Calculated properties

The reaction Te (adatom) + P (top layer) → Te (top layer) + P (adatom) (incorporation of an adatom) on bare GaP(110) (1.25 nm² supercell) was studied in r2SCAN+rVV10 (remark: charges from the smooth valence density), where its Bader charge of the Te atom (as an adatom) equals -0.18 e and its Bader charge of the Te atom (in the top layer) equals -0.49 e.